gaseous AlMe2(NEtMe), name: (ethylmethylamido)dimethylaluminium by PBE0-D3(BJ)//ωB97X-D3(BJ) (remark: not checked against measurements) → ionization energy (adiabatic) 7.41 eV
gaseous IrF3(OH), name: trifluoro(hydroxo)iridium by r²SCAN-D4//ωB97X-D3(BJ) (remark: not checked against measurements; a ground state's spin is unsure) → ionization energy (adiabatic) 11.19 eV
gaseous SiI4, name: silicon tetraiodide by ωB97M-V//ωB97X-D3(BJ) (remark: not checked against measurements) → adiabatic ionization energy (AIE) including structural rearrangement of the cation 9.16 eV, vertical electron affinity EA_v 0.89 eV, adiabatic electron affinity 1.79 eV, vertical electron detachment energy of the anion 2.74 eV
gaseous CCl2Br, name: bromodichloromethyl radical by ωB97M-V//ωB97X-D3(BJ) → ionization energy (adiabatic) 7.91 eV
gaseous CHBrI2, name: bromodiiodomethane by PBE0-D3(BJ)//ωB97X-D3(BJ) (remark: not checked against measurements) → adiabatic ionization energy (AIE) including structural rearrangement of the cation 8.97 eV, vertical electron affinity EA_v 0.85 eV, adiabatic electron affinity 1.56 eV, vertical electron detachment energy of the anion 2.56 eV
gaseous MnO2F, name: fluorodioxomanganese by PBE0-D3(BJ)//ωB97X-D3(BJ) (remark: not checked against measurements; a ground state's spin is unsure) → adiabatic ionization energy (AIE) including structural rearrangement of the cation 9.41 eV, vertical electron affinity EA_v 2.92 eV, vertical electron detachment energy of the anion 3.63 eV
gaseous P4, name: tetraphosphorus by B2GP-PLYP-D3(BJ)//ωB97X-D3(BJ) (remark: not checked against measurements) → ionization energy (adiabatic) 9.02 eV, adiabatic electron affinity 0.17 eV, vertical electron detachment energy of the anion 1.24 eV
gaseous CoCl2(py), name: dichloro(pyridine)cobalt by ωB97M-V//ωB97X-D3(BJ) (remark: not checked against measurements) → ionization energy (adiabatic) 8.91 eV, vertical electron affinity EA_v 1.30 eV, adiabatic electron affinity 1.43 eV, vertical electron detachment energy of the anion 1.55 eV